{"formula": "interstitial C near the interface of SiO2 on the polar faces of 4H-SiC", "case": "0.7 Å into the 4H-SiC from interface 2, the C face, (000-1), of 4H-SiC against SiO2, bonded to 1 C + 3 Si at charge +2, bonded to 1 C + 1 H + 2 Si at charge -2", "xc": "HISS", "remark": "one site in one model; one charge is only metastable; the defect moves or rebonds away from this site; its depth differs with its charge; the same calculation in HSE06 missed its lab check", "Fermi level above the 4H-SiC VBM at which charge states -1 and -2 have equal formation energy [eV]": 4.22}